Simulation summary

| Crystal | Symmetry | System | Functional | Surface energy σ [J/m²] |
|---|---|---|---|---|
| AlLaN2 | P3_121 | (10-10) surface plane | r2SCAN | 1.84 |
| Ta4RhPt7 | C2 | (010) surface | r2SCAN | 2.42 |